[DFT-r2SCAN] zirconium germanate (space group I4_1/a, tetragonal), substrate: sapphire(1-102): in-plane strain ε at the optimal simple epitaxial match with sapphire(1−102) = 3.2 %